a pair of neutral Hg and Tl atoms in vacuum (lowest-energy electronic solution found, vs. two non-interacting atoms) was studied in scalar-relativistic ωB97M-V (remark: not checked against measurements), where its two-body interaction energy at 0.45 Å separation equals 8379.1 eV, its two-body interaction energy at 0.5 Å separation equals 5846.0 eV, its two-body interaction energy at 0.6 Å separation equals 3098.5 eV, its two-body interaction energy at 0.7 Å separation equals 1764.5 eV, its two-body interaction energy at 0.8 Å separation equals 1047.2 eV and its two-body interaction energy at 0.9 Å separation equals 643.7 eV.
Within scalar-relativistic ωB97M-V, a pair of neutral Be and As atoms in vacuum (lowest-energy electronic solution found, vs. two non-interacting atoms) (remark: not checked against measurements) is found to have a two-body interaction energy at 1.4 Å separation of 5.084 eV, a two-body interaction energy at 1.5 Å separation of 2.596 eV, a two-body interaction energy at 1.6 Å separation of 0.975 eV, a two-body interaction energy at 1.8 Å separation of -0.580 eV and a two-body interaction energy at 2 Å separation of -0.935 eV.
a pair of neutral Cs and La atoms in vacuum (lowest-energy electronic solution found, vs. two non-interacting atoms) was studied in scalar-relativistic MP2 (remark: not checked against measurements), where its two-body interaction energy at 0.9 Å separation equals 528.9 eV, its two-body interaction energy at 1 Å separation equals 354.9 eV, its two-body interaction energy at 1.1 Å separation equals 248.4 eV, its two-body interaction energy at 1.2 Å separation equals 178.2 eV, its two-body interaction energy at 1.3 Å separation equals 129.3 eV and its two-body interaction energy at 1.4 Å separation equals 94.69 eV.
Within scalar-relativistic ωB97M-V, a pair of neutral Mg and Cs atoms in vacuum (lowest-energy electronic solution found, vs. two non-interacting atoms) (remark: not checked against measurements) is found to have a two-body interaction energy at 0.2 Å separation of 11412.1 eV, a two-body interaction energy at 0.25 Å separation of 7046.7 eV, a two-body interaction energy at 0.3 Å separation of 4696.0 eV, a two-body interaction energy at 0.35 Å separation of 3256.5 eV, a two-body interaction energy at 0.4 Å separation of 2300.1 eV and a two-body interaction energy at 0.45 Å separation of 1668.8 eV.
an isolated pair of neutral He and Li atoms (lowest electronic state found, relative to the separate atoms) was studied in scalar-relativistic MP2 (remark: not checked against measurements), where its two-body interaction energy at 0.05 Å separation equals 1367.3 eV, its two-body interaction energy at 0.07 Å separation equals 891.5 eV, its two-body interaction energy at 0.1 Å separation equals 548.8 eV, its two-body interaction energy at 0.125 Å separation equals 398.1 eV, its two-body interaction energy at 0.15 Å separation equals 303.5 eV and its two-body interaction energy at 0.2 Å separation equals 195.7 eV.
a pair of neutral P and Os atoms in vacuum (lowest-energy electronic solution found, vs. two non-interacting atoms) was studied in scalar-relativistic ωB97M-V (remark: not checked against measurements), where its two-body interaction energy at 0.25 Å separation equals 10550.0 eV, its two-body interaction energy at 0.3 Å separation equals 6731.9 eV, its two-body interaction energy at 0.35 Å separation equals 4512.8 eV, its two-body interaction energy at 0.4 Å separation equals 3134.3 eV, its two-body interaction energy at 0.45 Å separation equals 2219.2 eV and its two-body interaction energy at 0.5 Å separation equals 1597.3 eV.
a pair of neutral Nb and Cd atoms in vacuum (lowest-energy electronic solution found, vs. two non-interacting atoms) was studied in scalar-relativistic MP2 (remark: not checked against measurements; less sure, as one determinant describes the pair poorly), where its two-body interaction energy at 2.4 Å separation equals 0.228 eV.
Within scalar-relativistic r²SCAN, a pair of neutral Mg and Pt atoms in vacuum (lowest-energy electronic solution found, vs. two non-interacting atoms) (remark: not checked against measurements; lacks spin-orbit coupling, which matters here) is found to have a two-body interaction energy at 0.9 Å separation of 172.6 eV, a two-body interaction energy at 1 Å separation of 109.2 eV, a two-body interaction energy at 1.1 Å separation of 69.31 eV, a two-body interaction energy at 1.2 Å separation of 43.61 eV, a two-body interaction energy at 1.3 Å separation of 27.29 eV and a two-body interaction energy at 1.4 Å separation of 16.78 eV.
Within scalar-relativistic LDA, an isolated pair of neutral Ar atoms (lowest electronic state found, relative to the separate atoms) (remark: the same calculation in r2SCAN missed its lab check on noble gases' repulsion below 80 eV) is found to have a two-body interaction energy at 1.6 Å separation of 14.21 eV, a two-body interaction energy at 1.8 Å separation of 7.557 eV, a two-body interaction energy at 2 Å separation of 3.822 eV, a two-body interaction energy at 2.2 Å separation of 1.831 eV, a two-body interaction energy at 2.4 Å separation of 0.820 eV and a two-body interaction energy at 2.6 Å separation of 0.329 eV.
a pair of neutral Sn and W atoms in vacuum (lowest-energy electronic solution found, vs. two non-interacting atoms) was studied in scalar-relativistic PBE0 (remark: not checked against measurements; lacks spin-orbit coupling, which matters here), where its two-body interaction energy at 1.1 Å separation equals 182.8 eV, its two-body interaction energy at 1.2 Å separation equals 120.4 eV, its two-body interaction energy at 1.3 Å separation equals 79.45 eV, its two-body interaction energy at 1.4 Å separation equals 52.65 eV, its two-body interaction energy at 1.5 Å separation equals 34.50 eV and its two-body interaction energy at 1.6 Å separation equals 22.41 eV.
an isolated pair of neutral Cl and Cd atoms (lowest electronic state found, relative to the separate atoms) was studied in scalar-relativistic ωB97M-V (remark: not checked against measurements), where its two-body interaction energy at 2.2 Å separation equals -1.929 eV.
an isolated pair of neutral Ge and Rh atoms (lowest electronic state found, relative to the separate atoms) was studied in scalar-relativistic LDA (remark: not checked against measurements), where its two-body interaction energy at 0.3 Å separation equals 8974.8 eV, its two-body interaction energy at 0.35 Å separation equals 5992.0 eV, its two-body interaction energy at 0.4 Å separation equals 4167.9 eV, its two-body interaction energy at 0.45 Å separation equals 3012.4 eV, its two-body interaction energy at 0.5 Å separation equals 2161.5 eV and its two-body interaction energy at 0.6 Å separation equals 1135.7 eV.
a pair of neutral Ir and Pt atoms in vacuum (lowest-energy electronic solution found, vs. two non-interacting atoms) was studied in scalar-relativistic ωB97M-V (remark: not checked against measurements; lacks spin-orbit coupling, which matters here), where its two-body interaction energy at 1.1 Å separation equals 194.2 eV, its two-body interaction energy at 1.2 Å separation equals 119.3 eV, its two-body interaction energy at 1.3 Å separation equals 73.48 eV, its two-body interaction energy at 1.4 Å separation equals 44.97 eV, its two-body interaction energy at 1.5 Å separation equals 26.81 eV and its two-body interaction energy at 1.6 Å separation equals 15.28 eV.
a pair of neutral Sb and Ba atoms in vacuum (lowest-energy electronic solution found, vs. two non-interacting atoms) was studied in scalar-relativistic CCSD(T) (remark: not checked against measurements), where its two-body interaction energy at 0.45 Å separation equals 5098.4 eV, its two-body interaction energy at 0.5 Å separation equals 3753.3 eV, its two-body interaction energy at 0.6 Å separation equals 2081.4 eV, its two-body interaction energy at 0.7 Å separation equals 1248.8 eV, its two-body interaction energy at 0.8 Å separation equals 795.7 eV and its two-body interaction energy at 0.9 Å separation equals 510.2 eV.
Within scalar-relativistic PBE0, an isolated pair of neutral H and Se atoms (lowest electronic state found, relative to the separate atoms) (remark: not checked against measurements) is found to have a two-body interaction energy at 0.05 Å separation of 6614.9 eV, a two-body interaction energy at 0.07 Å separation of 4147.8 eV, a two-body interaction energy at 0.1 Å separation of 2435.9 eV, a two-body interaction energy at 0.125 Å separation of 1702.1 eV, a two-body interaction energy at 0.15 Å separation of 1241.6 eV and a two-body interaction energy at 0.2 Å separation of 712.5 eV.
Within scalar-relativistic LDA, a pair of neutral Pd and I atoms in vacuum (lowest-energy electronic solution found, vs. two non-interacting atoms) (remark: not checked against measurements) is found to have a two-body interaction energy at 0.35 Å separation of 9068.4 eV, a two-body interaction energy at 0.4 Å separation of 6279.8 eV, a two-body interaction energy at 0.45 Å separation of 4548.9 eV, a two-body interaction energy at 0.5 Å separation of 3380.4 eV, a two-body interaction energy at 0.6 Å separation of 1917.0 eV and a two-body interaction energy at 0.7 Å separation of 1105.3 eV.